Calculated properties

formula; symmetry; case; theory; calculated gap between filled and empty levels [eV]; net spin moment of the cell [μB]; largest spin moment on one atom [μB]
YTaN2O; Pmc21; neutral Y vacancy, 40-atom cell; DD-RSH-CAM; 2.213; 1; 0.669